LaLuO3 (P2/c, monoclinic), superlattice period 2 + 2
functional: HSE06
mean interatomic distance between lanthanum and its 7 nearest neighbouring atoms: 2.514 Å
mean interatomic distance between lutetium and its 7 nearest neighbouring atoms: 2.354 Å